Simulation summary

crystal	symmetry	method	result
Ti3Ta2Mn3	No. 71	DFT-r2SCAN	magnitude of the Ti spin magnetic moment with spin-orbit coupling 0.90 μ_B; magnitude of the Ta spin magnetic moment with spin-orbit coupling 0.24 μ_B; total spin magnetization with SOC 3.34 μB per formula unit
LiNiAmF6	No. 163	r2SCAN+U	magnitude of the Ni spin magnetic moment with spin-orbit coupling 1.74 μ_B; magnitude of the Am spin magnetic moment with spin-orbit coupling 5.25 μ_B; total spin magnetization with SOC 3.85 μB per formula unit
VPd4Au3	No. 139	DFT-r2SCAN	magnitude of the V spin magnetic moment with spin-orbit coupling 1.81 μ_B
Na2LiNpCl8	P2/m	r2SCAN+rVV10	magnitude of the Np spin magnetic moment with spin-orbit coupling 2.00 μ_B; total spin magnetization with SOC 1.88 μB per formula unit
KNp2Cl8	No. 2	r2SCAN+rVV10	magnitude of the Np spin magnetic moment with spin-orbit coupling 3.16 μ_B; total spin magnetization with SOC 6.74 μB per formula unit
PbPtNpO6	No. 163	DFT-r2SCAN	magnitude of the Np spin magnetic moment with spin-orbit coupling 0.98 μ_B
HgCr2O4	Fd-3m	r2SCAN+U	magnitude of the Cr spin magnetic moment with spin-orbit coupling 2.50 μ_B; total spin magnetization with SOC 6.00 μB per formula unit
LaCeO2I2	No. 99	r2SCAN+rVV10	magnitude of the Ce spin magnetic moment with spin-orbit coupling 0.93 μ_B; total spin magnetization with SOC 0.99 μB per formula unit
Hf2MnCo3	No. 166	DFT-r2SCAN	magnitude of the Hf spin magnetic moment with spin-orbit coupling 0.37 μ_B; magnitude of the Mn spin magnetic moment with spin-orbit coupling 2.79 μ_B; magnitude of the Co spin magnetic moment with spin-orbit coupling 1.41 μ_B; total spin magnetization with SOC 5.45 μB per formula unit
Co2Rh5Pt2	No. 12	DFT-r2SCAN	magnitude of the Co spin magnetic moment with spin-orbit coupling 2.26 μ_B; magnitude of the Pt spin magnetic moment with spin-orbit coupling 0.28 μ_B; total spin magnetization with SOC 7.57 μB per formula unit
ordered TiI1.5Br1.5	No. 6	r2SCAN+U+rVV10	magnitude of the Ti spin magnetic moment with spin-orbit coupling 0.83 μ_B
Co2Rh3Ir4	C2/m	DFT-r2SCAN	magnitude of the Co spin magnetic moment with spin-orbit coupling 2.22 μ_B; magnitude of the Rh spin magnetic moment with spin-orbit coupling 0.41 μ_B; magnitude of the Ir spin magnetic moment with spin-orbit coupling 0.15 μ_B